Simulation summary

Compound  Space group  System  Functional  Electron work function [eV]
monoclinic PdNb<sub>2</sub>S<sub>4</sub>Se<sub>2</sub>  #12  sheet, 2 ML  rVV10  5.48
neodymium monotelluride  -  (001) film, around 10 Å in thickness  PBEsol+SOC  2.87